Simulation summary

1. RbLaO2(10-14)/SiGe(110) interface: r2SCAN+rVV10 with HSE06 band edges valence band lineup (RbLaO2 measured from SiGe) -1.73 eV, conduction band lineup (RbLaO2 measured from SiGe) 2.00 eV
2. Bi3Pt in contact with amorphous SiO2: r2SCAN meta-GGA (remark: a learned potential made the glass) WF_eff 3.967 eV, work function Φ of the detached electrode 3.989 eV, work of separation with slabs frozen at the interface geometry 0.036 J m-2